formula; space group; case; theory; result
SiS2; P2_1/c; -; HSE06@PBE; theoretical smallest direct gap 4.127 eV
ScPbPBr2; P-6m2; -; HSEsol; theoretical band gap 1.63 eV
Y4AlN5; R-3m; -; PET-MAD-S 1.6 (machine-learned potential); volume 13.4 Å³ per atom
In9Ga3Se6TeS5; P31m; -3% biaxial strain in the (0001) plane, other dimensions held; PBEsol+D3(BJ); mean electron effective mass 0.12 electron masses